## Al₂SiS (110) surface (space group I-42d, no. 122), 11.7-Å-thick slab
r2SCAN results
electron affinity: 4.36 eV

## RbAuC₂ (110) surface (space group P4/mmm, no. 123), 9.5-Å-thick slab
mBEEF results
electron affinity: 2.63 eV

## H₂Cd₂O₃, sheet
HISS results
electron affinity: 1.79 eV

## tetragonal zircon BiVO₄ (100) surface (space group I4₁/amd, no. 141), 7.3-Å-thick slab
r²SCAN+D3(BJ)-ATM results
electron affinity: 4.24 eV